Calculated properties

| formula | method | remark | log10 of the upper-bound bimolecular rate constant in cm³/(molecule·s) at 100 °C (high-pressure limit) | log10 of the upper-bound bimolecular rate constant in cm³/(molecule·s) at 200 °C (high-pressure limit) | log10 of the upper-bound bimolecular rate constant in cm³/(molecule·s) at 300 °C (high-pressure limit) | log10 of the upper-bound bimolecular rate constant in cm³/(molecule·s) at 400 °C (high-pressure limit) |
|---|---|---|---|---|---|---|
| ScH2Cl + SiH4 → ScH3 + SiH3Cl (gas-phase ligand exchange) | collision-limit rate theory on PW6B95-D3(BJ)//ωB97X-D3(BJ) | not checked against measurements; no saddle was found, and the real rate may be far lower | -30.1 | -25.6 | -22.8 | -20.7 |
| the gas-phase protolysis Ti(NH2)3I + NH3 → Ti(NH2)4 + HI | collision-limit rate theory on r2SCAN-D4//ωB97X-D3(BJ) | the same calculation in ωB97M-V missed its lab check on rates; no saddle was found, and the real rate may be far lower | -22.9 | -19.9 | -17.9 | -16.5 |